According to r²SCAN+rVV10, initially unpassivated aluminum (110) surface with hydrogen adsorbed to an areal density of 26.7 atoms/nm² (0.90 nm² cell) (remark: a rebuilt layer, which a real surface needn't reach; from a provisional projection) has a H-Al ICOHP (avg.), added H attached to 2 Al of -3.23 eV and a mean H-Al bond order (ICOBI) for added H bonded to 2 Al of 0.41.